formula; space group; case; method; remark; result
dissociation of SiH₂OCH₃* into SiHOCH₃* and H* on the Si-terminated HfSi(210) surface (lattice parameters b < c < a); -; -; harmonic transition-state theory on RPBE//rev-vdW-DF2; -; "base-10 logarithm of the forward reaction rate constant in s⁻¹ at 200 °C 10.8; base-10 logarithm of the forward reaction rate constant in s⁻¹ at 300 °C 11.3; base-10 logarithm of the forward reaction rate constant in s⁻¹ at 400 °C 11.6; log10 kb (s⁻¹ per site, unit coverages) at 300 °C 11.7"
tetragonal SrTiO3; I4/mcm; Ir on Ti's site, net spin 2 μB at charge +1 and 1 μB at charge 0; DFT-r2SCAN; "depends on the cell's size; may include a distortion of the host itself; such energies were too low in their lab check"; "vertical emission energy for radiative electron capture at charge state +1 0.45 eV; vertical photoionization energy for electron emission from charge state 0 1.90 eV; vertical emission energy for radiative hole capture at charge state 0 0.40 eV; vertical valence-band-to-defect transition energy, initial charge +1 1.85 eV"
β-Si₃N₄; P6₃/m; selenium on the nitrogen site, charge -2, spin 1/2, on the N site with 3 Si at a mean 1.74 Å, about C1 symmetry, nucleus: Se with 3 Si at 2.33 to 2.75 Å, part of the defect, 2.33 Å from the atom with the most spin; PBEsol on HSE06 geometries; this charge is never the stable one; Voronoi spin population of the atom 0.133 electrons
gas-phase conversion of ScH₂Br to ScH₃ via protonolysis by H₂ with release of HBr; -; -; PW6B95-D3(BJ)//ωB97X-D3(BJ); the same calculation in ωB97M-V missed its lab check on transition metals' reaction enthalpies; ΔHr(T = 298 K) 223.9 kJ/mol
bare Mo(110); -; "band of the skeletal bend at Si bonded to three F and Mo (mixed with the Mo-F stretch of F bonded to Mo and Si; the lower in wavenumber of 2 such; one mode per cell) at the reacting site before the step F* + SiF3* → SiF4 (earlier: SiF4 dissociates at its bond to F), 1.1 nm² cell"; r2SCAN+rVV10; -; assigned motion's contribution to the vibrational band 53 %
bare hexagonal La2O3(0001); -; reaction La* + 3 HCl(g) + 2 pyridine(g) → La vacancy holding 3 H + LaCl3(py)2(g) (py = pyridine) at a top La atom (originally bonded to 6 O), 1.20 nm² cell; r2SCAN+rVV10; not checked against measurements; overall reaction energy per atom removed -3.47 eV
reaction Ti(CH3CH(CH3)O)4* + H* → Ti(CH3CH(CH3)O)3* + CH3CH(CH3)OH* on Si-terminated C54-TiSi2(111); -; -; harmonic transition-state theory on RPBE//rev-vdW-DF2; "the saddle is only one stage's, and another may be higher; DFT didn't follow the whole path"; "log10 of the forward rate constant in s⁻¹ at 200 °C, per site at unit coverages -6.0; log10 of the forward rate constant in s⁻¹ at 300 °C, per site at unit coverages -2.6; log10 of the forward rate constant in s⁻¹ at 400 °C, per site at unit coverages -0.3"
gas-phase conversion of MoO(NH₂)₃Cl to MoO(NH₂)₄ via protonolysis by NH₃ with release of HCl; -; -; collision-limit rate theory on PW6B95-D3(BJ)//ωB97X-D3(BJ); "the same calculation in ωB97M-V missed its lab check on rates; no saddle was found, and the real rate may be far lower"; "base-10 logarithm of an upper limit to the limiting high-pressure rate constant k∞ in cm³ molecule⁻¹ s⁻¹ at 100 °C -23.6; base-10 logarithm of an upper limit to the limiting high-pressure rate constant k∞ in cm³ molecule⁻¹ s⁻¹ at 200 °C -20.6; base-10 logarithm of an upper limit to the limiting high-pressure rate constant k∞ in cm³ molecule⁻¹ s⁻¹ at 300 °C -18.5; base-10 logarithm of an upper limit to the limiting high-pressure rate constant k∞ in cm³ molecule⁻¹ s⁻¹ at 400 °C -17.1"
the reaction CH3CH(CH3)CH3* → CH3CH(CH2)CH3* + H* on Al/Ru-terminated RuAl(110); -; -; harmonic transition-state theory on rev-vdW-DF2; this method missed its lab check on barriers; "base-10 logarithm of the forward reaction rate constant in s⁻¹ at 200 °C 6.7; base-10 logarithm of the forward reaction rate constant in s⁻¹ at 300 °C 7.7; base-10 logarithm of the forward reaction rate constant in s⁻¹ at 400 °C 8.4; log10 kb (s⁻¹ per site, unit coverages) at 300 °C 6.2; log10 of the reaction probability per incident gas molecule at 300 °C -2.9"
2H-AlN; -; complex formed by titanium on the aluminum site and carbon on the nitrogen site, charge +1, spin 1/2, about C3v symmetry, nucleus: Ti with 3 N at 1.92 Å and 1 C at 1.97 Å, part of the defect, 1.97 Å from the atom with the most spin; DD-PBE0 on HSE06 geometries; "transition-metal guests' couplings missed their lab check; much of the isotropic part may be the PAW potential's error; the orbital term is left out, and may be large"; isotropic hyperfine parameter a for ⁴⁷Ti -96.0 MHz
Ag_i in amorphous Ta₂O₅; -; charge +1, mean over cells; DFT-r2SCAN; a learned potential made the glass; "atoms-in-molecules charge of Ag in the pre-migration state 0.74 e; M_tot (initial state of migration) 0.0 μB; dNN(Ag) in the initial state of migration 2.33 Å; initial-state strain energy of the glass matrix for migration 0.25 eV"
a-HfO₂ with F (reconstructed); -; recoil ejection of F from the surface, kick along the outward normal to the F atom, which has 2 F-Hf bonds to the surface and lies 1.66 Å below the highest atom, 1.19 nm² cell at 0 K, one trajectory after a recoil of 10.02 eV; r2SCAN molecular dynamics; a learned potential made the glass; "surface-normal KE of F (t = 5.45 fs) 8.84 eV; surface-normal KE of F (t = 11.47 fs) 6.64 eV; surface-normal KE of F (t = 17.28 fs) 4.93 eV; surface-normal KE of F (t = 25.46 fs) 3.54 eV; surface-normal KE of F (t = 34.97 fs) 2.67 eV; surface-normal KE of F (t = 43.86 fs) 2.22 eV"